## ordered PbBr0.5I1.5 in P3m1
GW (G0W0 from PBE) results
calculated minimum direct band gap: 3.149 eV

## tetragonal SrC2 in I4/mmm
DFT-PBEsol results
calculated minimum direct band gap: 2.246 eV